| compound | symmetry | system | functional | remark | calculated largest energy gap near the Fermi level [eV] | calculated HOMO-LUMO energy gap ΔE$_{HL}$ [eV] | total spin moment m$_{s}$ of the cell [Bohr magnetons] |
|---|---|---|---|---|---|---|---|
| RbFeS$_{2}$O$_{8}$ | P$\bar{3}$, no. 147 | neutral Vac$_{S}$ center, supercell size: 36 atoms | hybrid DFT (HSE06) | not the ground state; doubtful: two programs disagree under PBEsol | 2.696 | 2.696 | 15 |